DFT results

Within EAM (force field), Cu2WTi (space group No. 99) (remark: doubtful: it relaxed to a cell whose proportions differ from the given one's by over 8%) is found to have an elastic modulus C44 of 93.46 GPa, a ν (Hill average) of 0.320, an isotropic aggregate V_P of 4.880 km/s, a polycrystalline transverse sound velocity of 2.513 km/s and a Debye temperature (elastic) of 343.2 K.